Computed values

Compound  System  Theory  Remark  Reorganization energy in charge state 0, from the optimized geometry of charge state -1 [eV]  Huang–Rhys factor in charge state 0, starting from the geometry of charge state -1  1D effective phonon energy ħΩ, charge 0, 0/-1 CCD [meV]  Reorganization energy in charge state -1, from the optimized geometry of charge state 0 [eV]  Huang–Rhys factor in charge state -1, starting from the geometry of charge state 0  1D effective phonon energy ħΩ, charge -1, 0/-1 CCD [meV]
baddeleyite-type hafnia  interstitial cobalt, N↑ − N↓ equivalent to 1 μB at q = 0 and 0 μB at q = -1  HSE06  a lower electronic state was found; such values missed their lab check  0.95  28  27  0.96  27  28